* elementary step SiH2Br2* + * → SiH2Br* + Br* on Mo(111): optB88-vdW//rev-vdW-DF2 (remark: the same calculation in rev-vdW-DF2 missed its lab check; it probably has a faster way to split; the saddle is mainly another motion than the bond's breaking; further bonds break past the saddle) activation energy from the adsorbed reactant 0.03 eV, ETS − E(gas-phase reactant) -0.91 eV
* the reaction cyclo[CCHCH(O)CHCH]* → cyclo[CCCHCH(O)CH]* + H* on Rh(100): rev-vdW-DF2 (remark: this method missed its lab check) activation energy from the adsorbed reactant 0.59 eV
* CH3CH2I* → CH2CH2I* + H* on Ir(111) precovered with 7.8 CO/nm², 1.03 nm² cell: optB88-vdW//rev-vdW-DF2 (remark: the same calculation in rev-vdW-DF2 missed its lab check on clean surfaces' barriers; the layer rearranges into a higher form than its reference, and a lower one may exist; the barrier may be too high, as the path starts above the reactants' lowest state) activation energy from the adsorbed reactant 1.83 eV, reverse barrier height, Eb,rev, from products at infinite separation on the surface 1.09 eV
* (CH3)2NNH2* → CH3N(CH2)NH2* + H* on Ru(0001) precovered with 2.9 PF3/nm², 1.02 nm² cell: r2SCAN+rVV10//rev-vdW-DF2 (remark: the same calculation in rev-vdW-DF2 missed its lab check on clean surfaces' barriers) activation energy from the adsorbed reactant 0.71 eV, ΔΔE_TS (covered − clean, each vs. gas phase) -0.11 eV
* RuCl2(CO)3* → RuCl2(CO)2* + CO* on Al/RuAl(100) (Al-terminated substrate, 14.9 added Al/nm²), 1.07 nm² cell: rev-vdW-DF2 (remark: this method missed its lab check on clean surfaces' barriers; it may split as it lands; the layer is metastable; only an estimate, as no saddle converged; further bonds break past the saddle) activation energy from the adsorbed reactant 0.87 eV
* reaction Al(hfac)* → Al* + hfac* on Al/Cu-terminated θ-CuAl2(101), hfac: hexafluoroacetylacetonate: optB88-vdW//rev-vdW-DF2 (remark: the same calculation in rev-vdW-DF2 missed its lab check; a much lower path may exist) activation energy from the adsorbed reactant 1.31 eV
* the reaction tmeda* → CH3N(CH3)CH2CHN(CH3)CH3* + H* on Al-terminated NiAl(100), tmeda: tetramethylethylenediamine: r2SCAN+rVV10//rev-vdW-DF2 (remark: the same calculation in rev-vdW-DF2 missed its lab check) activation energy from the adsorbed reactant 1.24 eV, ETS − E(gas-phase reactant) -0.64 eV